Simulation summary

HSE06 on r2SCAN geometries predicts that a Ga atom (bonded to 4 O; 3.73 Å from the defect) at an O vacancy (charge +2; the missing O was bonded to 1 Ga and 2 Zn; nearest metals Ga at 2.0 Å, Ga at 3.0 Å, Zn at 3.0 Å, Zn at 3.0 Å and Ga at 3.1 Å) in InGaZnO4 quenched into the amorphous state at 270 K ps⁻¹ (remark: such values missed their lab check; a learned potential made the glass; includes a lasting rearrangement of the glass) has a ⁷¹Ga quadrupole coupling C_Q (eQV_zz/h) of -10.2 MHz.